At the r2SCAN+rVV10 level, Zr$_{2}$Al$_{3}$C$_{4}$ (P6$_{3}$/mmc) shows a shear modulus of 164 GPa and a Young's modulus of 388 GPa. Measurements on Zr2Al3C4 (P63mc) find a shear modulus of 152 GPa (ceramic) and a Young's modulus of 362 GPa (ceramic). According to DFT-HSE06, hexagonal InGaO$_{3}$ has a least vertical distance from the electrons' band to the next, near its edge, in HSE06, up to 5 eV of 1.89 eV. At the r2SCAN+U level, NiTeO$_{3}$ (nickel tellurite) (Pnma) shows a lowest optical vibration at Γ of 100 cm⁻¹. According to DFT-r2SCAN, YTaB4 (Pbam) has a volume of 10.9 Å³ per atom. According to DFT-r2SCAN, TiAs2O7 (C2/c) has a formation energy of -1.89 eV per atom. According to optB86b-vdW, Bi2SnSe4 (R-3m) has a net magnetic moment of 0.00 μB per atom. According to DFT-r2SCAN, MnCo$_{4}$Ge$_{6}$ (I-42m) has a shear modulus of 72 GPa and a Young's modulus of 187 GPa. At the DFT-PBEsol level, the (10-10) face of GaZr$_{4}$N$_{3}$ (P6$_{3}$/mmc) shows a surface energy of 1.85 J/m².